Simulation summary

We ran r2SCAN meta-GGA on an AgInSn(110) slab in F-43m, no. 216 (4.7 Å thick) and found that its density of states within about 0.2 eV of the Fermi level is 0.431 states/eV per atom.